{"compound": "Cd6SSe5", "space_group": "R3", "system": "neutral Cd vacancy (site 4 of 4), 24-atom cell, from the pure elements", "method": "SevenNet-l3i5+D3(BJ) (machine-learned potential)", "defect formation energy [eV]": 2.91}
{"compound": "MoSi2-type Au2Al", "method": "GGA-PBEsol", "volume per atom [Å³/atom]": 16.1}